TaPI [P-6m2, #187] by SevenNet-l3i5 (machine-learned potential) (remark: doubtful: it includes the strain energy of another functional's geometry) => E_f -0.23 eV per atom
BiSbSe3 [Immm] by TPSS (remark: doubtful: it includes the strain energy of another functional's geometry) => E_f -0.11 eV per atom